First-principles data

chlorine-terminated germanium (100) in the 2×1 reconstruction (one Cl at each end of every dimer), recoil ejection of GeCl from the surface, kick along the outward normal to the group GeCl as a whole, which has 3 Ge-Ge bonds to the surface and whose Ge lies 2.03 Å below the highest atom, 1.28 nm² cell at 0 K, one trajectory after a recoil of 6.496 eV by r2SCAN molecular dynamics → magnetic moment within the GeCl's atomic spheres (at 168.67 fs) 0.00 μB, magnetic moment within the GeCl's atomic spheres (at 213.33 fs) 0.25 μB